{"compound": "silver indium fluoride Ag₃InF₆", "space_group": "No. 14", "system": "(010) facet", "method": "r2SCAN meta-GGA", "γ_surf [J/m^2]": 0.41}
{"compound": "Zr32SiTe31", "space_group": "Cm", "method": "r2SCAN meta-GGA", "magnetization M [μB/atom]": 0.00}
{"compound": "Sc₄As₃Se", "space_group": "No. 166", "method": "r2SCAN meta-GGA", "average volume per atom [Å³ per atom]": 20.5}
{"compound": "AgPN₂(100)", "space_group": "No. 122", "method": "r2SCAN+rVV10", "γ_surf [J/m^2]": 1.95}
{"compound": "nickel copper antimonide NiCuSb₂", "space_group": "No. 164", "method": "r2SCAN meta-GGA", "magnetization M [μB/atom]": 0.00}
{"compound": "intermetallic ScMgIn(101̄0)", "space_group": "No. 189", "method": "r2SCAN meta-GGA", "γ_surf [J/m^2]": 1.14}
{"compound": "CePtBi", "space_group": "F-43m", "system": "(100) surface", "method": "r2SCAN meta-GGA", "γ_surf [J/m^2]": 0.91}
{"compound": "intermetallic TbNiGa₄", "space_group": "No. 63", "system": "point defect Nᵢ", "method": "r2SCAN meta-GGA", "remark": "4f moments left out", "E_bind (single N interstitial) [eV]": -0.21, "ΔV_rel(N_i) [Å3]": 12.9, "Δμ_tot of the cell upon incorporation of a single N atom [μB]": 0.00}
{"compound": "Na₂ZrCl₆ (sodium hexachlorozirconate(IV))", "space_group": "No. 148", "method": "HSE06+D3", "magnetization M [μB/atom]": 0.00}
{"compound": "trigonal kalsilite (AlKSiO₄)", "method": "a fit to the RPA's screening (on r2SCAN's bands)", "inverse screening radius [Å⁻¹]": 1.38}
{"compound": "copper mercury aluminum sulfide CuHg₂AlS₄", "space_group": "No. 82", "system": "point defect Fᵢ", "method": "r2SCAN, against HSE06's band edges", "donor level below the CBM [eV]": 0.81, "EA − EV [eV]": 0.61, "deepest defect transition level, from the nearer of the VBM and CBM [eV]": 0.61}
{"compound": "BaNb₂O₆ (barium metaniobate)", "space_group": "No. 51", "method": "r2SCANh", "magnetization M [μB/atom]": 0.00}
{"compound": "TaSr₂O₃N", "space_group": "No. 71", "method": "r2SCAN+rVV10", "bulk elastic modulus [GPa]": 152}
{"compound": "copper tantalum sulfide CuTaS₃", "space_group": "No. 62", "method": "HSE06 with spin-orbit coupling where it matters, at 300 K", "HSE06 hole DOS mass [m_e]": 2.83}
{"compound": "TaGa", "space_group": "Cmcm", "method": "r2SCAN+rVV10", "particle elongation (Gibbs–Wulff construction)": 1, "ECS flatness": 1.046, "proportion of the equilibrium particle surface occupied by the dominant facet type [%]": 56, "average surface energy γ_avg of the Wulff particle [J/m^2]": 2.09, "formation energy of a 5 nm nanoparticle [eV per atom]": -0.012, "ECS sphericity": 0.91}
{"compound": "calcium gold antimonide Ca₂Au₆Sb", "space_group": "No. 147", "method": "r2SCAN meta-GGA", "bulk elastic modulus [GPa]": 88}